According to AM05, PdAuZn (space group Cm) (-2.25% biaxial strain in the (001) plane) has a theoretical bandgap of 0.0 eV.
According to r²SCAN+D3(BJ), Sb2Se2ICl (space group C2/m) has a mean bond length at the Cl site for 3-fold coordination of 2.862 Å and a mean bond length at the I site for 3-fold coordination of 3.181 Å.
At the MACE-MPA-0 (machine-learned potential) level, rhombohedral WNbMo3 (space group R3m) shows a bulk modulus B_0 of 316 GPa.
According to DFT-PBEsol, tetragonal InScCu2O2Te2 (space group P4mm) has a density of states within about 0.2 eV of the Fermi energy of 0.243 states/eV per atom, a G_H of 18.40 GPa, a VRH Young's modulus of 50.21 GPa, a C11 of 127.2 GPa, a C12 of 53.23 GPa and a C13 of 32.26 GPa.
At the DFT-PBEsol level, cubic TiRh3 (space group Pm-3m) (remark: without LO-TO splitting) shows a maximum zone-center phonon frequency (no LO-TO splitting) of 224 cm^-1.
At the DFT-HSE06 level, orthorhombic La3CuGe3 (space group Imm2) shows a density of states within about 0.2 eV of the Fermi energy of 0.703 states/eV per atom.
At the r²SCAN+SOC level, hexagonal Au5Cd (space group P-62m) shows a volume of 18 Å3/atom.
At the LDA+U level, AuAlI4 (space group I-4) (remark: doubtful) shows a hole effective mass m_h* harmonically averaged over directions of 1.033 mₑ.
At the DFT-r2SCAN level, AlB2 (space group P6/mmm) (+1% uniaxial strain along [0001]) shows a wavenumber of the lowest-lying optical phonon at the Brillouin zone centre (negative if imaginary) of 291.4 cm^-1.
At the r²SCAN+D3(BJ) level, Li6InSn (space group P-6m2) (on the lattice of Mg6InSn) shows a density of states within about 0.2 eV of the Fermi energy of 0.425 states/eV per atom.
At the r²SCAN+D3(BJ)-ATM level, CaAl2S4 (space group Cccm) (remark: doubtful) shows a hole effective mass m_h* harmonically averaged over directions of 0.783 mₑ.
At the DFT-PBEsol level, tetragonal CaRu2GeAs (space group I4mm) (-0.5% biaxial strain in the (100) plane) shows a density of states within about 0.2 eV of the Fermi energy of 0.542 states/eV per atom, a strain energy E_s of 0.574 meV atom⁻¹ and an average in-plane stress (σ_xx + σ_yy)/2 (tensile > 0) of -1.074 GPa.
At the MACE-MPA-0 (machine-learned potential) level, tetragonal CaAuCuSi2 (space group I-4m2) shows a G_H of 40.47 GPa, a VRH Young's modulus of 105.9 GPa, a C11 of 148.5 GPa, a C12 of 33.55 GPa, a C13 of 78.07 GPa and a C33 of 175.4 GPa.
According to GFN1-xTB (tight binding), orthorhombic ordered In0.25Ga0.75As (space group Pmm2) (+0.5% biaxial strain in the (010) plane) has a strain energy E_s of 0.394 meV atom⁻¹ and an average in-plane stress (σ_xx + σ_yy)/2 (tensile > 0) of 0.530 GPa.
According to revTPSS, Li2LuO6I (space group R-3) (at 8 GPa) has a volume of 10 Å3/atom.
According to DFT-r2SCAN, α-cristobalite GeO2 (remark: doubtful: two programs disagree under PBEsol) has a mean nearest-neighbor separation of 1.744 Å and a mean bond length at the O site for 2-fold coordination of 1.745 Å.